Simulation summary

Compound & Space group & System & Method & Remark & Result \\
\hline
silver at the coincidence-lattice interface between the (001) faces of Cu and TiN & - & one solute atom per 0.83 nm², matched at 13:9 surface cells, rotated by 33.7°, TiN strained by 1.5% and 1.5% & DFT-r2SCAN & not checked against measurements; an idealized interface, with no sites tried inside the TiN & ΔE_seg (free surface) for a solute moving from a bulk Cu substitutional site onto the Cu fracture surface, negative if bound -0.97 eV \\
hydroxylated wurtzite ZnO(0001) surface with 5.6 OH per nm² in bridge sites & - & surface Zn atom (bonded to 4 O; 1.2 Å below the adsorbate-free surface's top heavy atom; one of 3 alike) beside the adsorbed product of the step O-H* + GaEt3 → O-GaEt2* + C2H6, coverage 0.92 per nm² & r2SCAN ΔSCF on r2SCAN+rVV10 geometries & its lab check passed, but had no case like this; the slab has an unscreened polarization field; the slab's own field lowers the top's lines by roughly 0.2 eV against the substrate's; its calibration, in a metal, may not carry over; the product may have lower forms & Zn 2p3/2 core-electron binding energy (CEBE) from the adsorbate-free substrate's vacuum level on a scale anchored to one measured line 1024.64 eV \\
pristine (100) surface of TiN & - & CF3C2H4SH adsorbed, 1.16 nm² cell & r2SCAN+rVV10 & not checked against measurements & ΔE_ads for the molecularly adsorbed state (negative = stable) -0.99 eV \\
Si(100)-(2×1), with one H on each dimer atom & - & band of the antisymmetric C-H stretch of CH3 bonded to N (the lower in wavenumber of 2 such; 5 modes per cell) at the reacting site after the step Si-H* + Hf(NEtMe)4 → Si-Hf(NEtMe)3* + HNEtMe, 1.2 nm² cell & DFT-PBEsol & the product may have lower forms & mean internuclear distance r of the bonds taking part in the stretch 1.111 Å \\
atomic H adsorbed on bare cubic TaN(100), distorted & - & coverage 0.65 per nm² & RPBE & distant slab atoms move, so it may depend on the cell's size; the thin slab distorts; the surface is metastable, as it has a lower form & shortest H_ads–Ta_surf bond distance 1.80 Å \\
amorphous HfO2 with 6.7 OH per 100 Å² of surface & - & reaction OH* + PhSH → SPh* + H2O (PhSH = benzenethiol), 1.19 nm² cell & ωB97M-V//r2SCAN+rVV10 & r2SCAN+rVV10 missed its lab check on barriers; an approximate top, which may be no true saddle; one patch of a glass that a learned potential made & activation barrier from the adsorbed state 0.21 eV; saddle-point energy relative to the isolated reactants -0.89 eV \\
gaseous SiN & - & name: silicon mononitride & ωB97X-D3(BJ) & - & Si–N distance 1.597 Å \\
CHOH(ads) → CH(ads) + OH(ads) on mixed-terminated (Ni/Si) NiSi(111) & - & - & rev-vdW-DF2 & not checked against measurements & ΔE_rxn (species adsorbed separately) -1.66 eV \\
Ru(CF3C(O)CC(CF3)O)(hfac)(CO)2 adsorbed on Ru(0001) & - & hfac: hexafluoroacetylacetonate & rev-vdW-DF2 & - & d_max(C-C) within the adsorbate 1.53 Å; r_max(C–F), adsorbate-internal bonds 1.39 Å \\
α-quartz germania & - & interstitial Cu atom & G0W0 from r2SCAN + r2SCAN relaxation energies & a lower state may be missing; less sure for a partly filled d or f shell; an unsure finite-size correction; the host's gap may be too narrow; a doubtful quasiparticle; not converged with the cell's size; not checked against measurements & trap level Et − Ev (2+/+) 3.15 eV \\
the gas-phase ligand exchange SiBr4 + SiH3N(CH3)2 → SiBr3N(CH3)2 + SiH3Br & - & - & transition-state theory with Eckart tunneling on ωB97M-V//ωB97X-D3(BJ) & not checked against measurements; part of the path wasn't followed, so the barrier may be higher & log10(k∞/cm³ molecule⁻¹ s⁻¹) at 100 °C -26.7; log10(k∞/cm³ molecule⁻¹ s⁻¹) at 200 °C -24.5; log10(k∞/cm³ molecule⁻¹ s⁻¹) at 300 °C -23.0; log10(k∞/cm³ molecule⁻¹ s⁻¹) at 400 °C -21.9 \\
LuAu2In & Fm-3m & r2SCAN structure & DFT-HSE06 & - & average Fermi velocity 11.2 ×10⁵ m/s \\
one Ne atom on free-standing graphene with a divacancy & - & - & HSE06-D3(BJ) on r2SCAN+rVV10 geometries & r2SCAN+rVV10 missed its lab check on the few such cases measured; partly strain, at r2SCAN+rVV10's lattice constant & ΔE (free gas → permeation TS) 6.06 eV; activation energy for permeation from the physisorbed state 6.09 eV \\
gas-phase dissociative ionization e⁻ + TiMeCl3 → TiMeCl2 + Cl⁺ + 2 e⁻ & - & - & PBE0-D3(BJ)//ωB97X-D3(BJ) & not checked against measurements & Eth (thermochemical, 0 K) 17.13 eV \\
amorphous Al2O3 with 7.2 OH per 100 Å² of surface & - & reaction Mo(CO)6 → Mo(CO)5* + CO at a full inhibitor layer of hexanethiol (bound by HexSH + OH* → C6H13S* + H2O; 4.5 per nm²), less one molecule per cell,, 1.11 nm² cell, gas at 10 Pa & transition-state theory on ωB97M-V//r2SCAN+rVV10 & not checked against measurements; from a constrained structure, not a true saddle; one patch of a glass that a learned potential made; the slab has a lower form; with estimated vibrations & log10 of the site-normalised net rate (s⁻¹) at 150 °C, parallel reactions not considered -25.4; log10 of the site-normalised net rate (s⁻¹) at 250 °C, parallel reactions not considered -20.6; log10 of the site-normalised net rate (s⁻¹) at 350 °C, parallel reactions not considered -17.3 \\
indium gallium zinc oxide & R3m, no. 160 & La replacing In, ordered model, neutral & r2SCAN + T-matrix & not checked against measurements; the real, disordered material conducts heat much less well & resonance frequency for phonon scattering 1.6 THz \\
aqueous oxidation of the Ge-Ge bond of Ge(SiH3)2(OH)-GeH3 (a cluster model of SiGe) by peracetic acid & - & 3 further explicit waters, etchant at 1 mol/L, one-step oxidation & LC-ωPBE-D3(BJ)/SMD//B3LYP-D4 & this method missed its lab check; the change with temperature is unreliable; B3LYP-D4 and ωB97M-V disagree, so the saddle may be misplaced; ωB97M-V's barriers for Ge and SiGe are far above those from measured etch rates & lg(k/s⁻¹) per bond from Eyring theory at 80 °C and c(etchant) = 1 mol/L -12.1 \\
surface reaction MoO(OH)I2_ads → MoO2I2_ads + H_ads on single-crystal Mo(110) & - & - & r2SCAN+rVV10//rev-vdW-DF2 & the same calculation in rev-vdW-DF2 missed its lab check & energy barrier for the surface reaction from the adsorbed initial state 0.60 eV \\
amorphous In-Zn oxide (In:Zn = 5:1) & - & In atom (neighbours O at 2.14, 2.16, 2.17, 2.25, 2.25 and 2.29 Å; nearest metal In at 3.08 Å; 2.72 Å from the defect) at interstitial H (charge +1; as a hydroxyl; nearest metals In at 2.6 Å, In at 2.7 Å, In at 2.7 Å, In at 2.8 Å and In at 3.0 Å) & LAK ΔSCF on r2SCAN geometries & not checked against measurements; a learned potential made the glass; without the cell's charged background, about 0.2 eV higher per unit of positive charge & In 3d XPS binding energy shift vs. the mean over In atoms in the defect-free film 0.37 eV \\
bixbyite indium(III) oxide & Ia-3, no. 206 & diffusion of the C_O-Va_O complex, path: the lowest for long-range travel, charge 0 & DFT-HSE06 & depends on the cell's size; not checked against measurements & barrier height for migration 2.03 eV \\
HZO & Pc, no. 7 & vacant O site neighboring a vacant O site, polar orthorhombic phase, Hf and Zr in alternate (001) planes, charge 0, on the O site with 2 Hf at 2.12 to 2.24 Å and 2 Zr at 2.15 to 2.26 Å & DFT-r2SCAN & such values missed their lab check & initial-state O 1s BE shift vs. pristine bulk (one atom, 2.3 Å from defect center) 0.15 eV; oxygen 1s initial-state core-level shift (CLS) in binding energy with respect to the pristine crystal, for the one atom with the lower value among 2 inequivalent types 2.7 Å from the center of the defect 0.05 eV; O 1s BE shift vs. defect-free bulk in the initial-state approximation (single atom 2.7 Å from the defect centre, higher-valued of 2 environments at this distance) 0.19 eV; oxygen 1s initial-state core-level shift (CLS) in binding energy with respect to the pristine crystal, for the one atom with the lower value among 2 inequivalent types 2.9 Å from the center of the defect 0.09 eV; O 1s BE shift vs. defect-free bulk in the initial-state approximation (single atom 2.9 Å from the defect centre, higher-valued of 2 environments at this distance) 0.17 eV; initial-state O 1s BE shift vs. pristine bulk (one atom, 3.0 Å from defect center) 0.10 eV \\
wurtzite gallium(III) nitride & - & As replacing N neighboring a vacant N site, charge +1, atom: As with 4 Ga at 2.26 to 2.29 Å, part of the defect & DFT-r2SCAN & - & ground-state partial charge on arsenic from Bader analysis -0.92 e \\
cyclo[CCHCHCHCHCH](ads) → cyclo[CCCHCHCHCH](ads) + H(ads) on the mixed Ru/Si-terminated (110) surface of CsCl-structured RuSi & - & - & RPBE//rev-vdW-DF2 & not checked against measurements & ΔE_rxn (species adsorbed separately) 0.35 eV \\
polar orthorhombic (Pca21) ZrO2 with Se on 6.25% of the anion sites & - & stress-free, Zr32O60Se4 cell & DFT (LDA) & not checked against measurements & a-axis lattice constant 5.292 Å; unit-cell edge b 5.088 Å; c-axis lattice parameter 5.113 Å \\